With DFT (LDA), we obtain for RuFe6 (space group C2/m) (+3% uniaxial strain along [010]) a density of states within about 0.2 eV of the Fermi level of 1.016 states/eV per atom, a spin polarisation near the Fermi level of 24.26 % and a largest spin moment on one atom of 2.322 μB.

Calculations on C15 MgZn2 (space group Fd-3m) (-3% biaxial strain in the (001) plane) with DFT-r2SCAN yield a density of states within about 0.2 eV of the Fermi level of 0.224 states/eV per atom and a mean in-plane stress, positive in tension of -4.780 GPa.